DFT results

PBE0-D3(BJ) gives the gas-phase reaction Ti(OH) → Ti + OH (remark: not checked against measurements; a ground state's spin is unsure) a bond dissociation enthalpy at 298 K of 459.4 kJ/mol and a reaction entropy at 298 K and 1 bar of 110 J/(mol K).
CCSD(T)//PBE0-D3(BJ) gives the gas-phase reaction GaCl2I → GaCl2 + I (remark: not checked against measurements) a bond dissociation enthalpy at 298 K of 286.3 kJ/mol.
CCSD(T)//PBE0-D3(BJ) predicts that the gas-phase reaction ZrCl3(NHMe) → ZrCl3 + NHMe (remark: not checked against measurements) has a bond dissociation enthalpy at 298 K of 395.7 kJ/mol.
PBE0-D3(BJ) predicts that the gas-phase reaction Ru(CO)4(PF3) → Ru(CO)4 + PF3 (remark: this method missed its lab check) has a bond dissociation enthalpy at 298 K of 149.5 kJ/mol and a reaction entropy at 298 K and 1 bar of 167 J/(mol K).
r2SCAN-D4//PBE0-D3(BJ) gives the gas-phase reaction SnEt4 → SnEt3 + Et a bond dissociation enthalpy at 298 K of 238.4 kJ/mol.
CCSD(T)//PBE0-D3(BJ) gives the gas-phase reaction WCl4(OH)2 → WCl3(OH)2 + Cl a bond dissociation enthalpy at 298 K of 218.2 kJ/mol.
PBE0-D3(BJ) predicts that the gas-phase reaction GaCl2(OiPr) → GaCl2 + OiPr (remark: not checked against measurements) has a bond dissociation enthalpy at 298 K of 344.5 kJ/mol and a reaction entropy at 298 K and 1 bar of 179 J/(mol K).
PBE0-D3(BJ) predicts that the gas-phase reaction HfCl3(OSiH3) → HfCl2(OSiH3) + Cl (remark: not checked against measurements) has a bond dissociation enthalpy at 298 K of 504.9 kJ/mol and a reaction entropy at 298 K and 1 bar of 157 J/(mol K).